First-principles data

Co solute at the Σ13(510)[001] symmetric tilt grain boundary of fcc Cu, areal solute density 1.02 atoms/nm² by RPBE (remark: the same calculation in r2SCAN missed its lab check; the functionals disagree on the sign) => lowest segregation energy E_seg,min with respect to the most stable solute site in bulk Cu (negative if bound) 0.08 eV